[rev-vdW-DF2] Ti3S4SeTe [P3m1], pressure: 8 GPa: mean density of states in a window of roughly ±0.2 eV centred on E_F = 0.361 states/eV per atom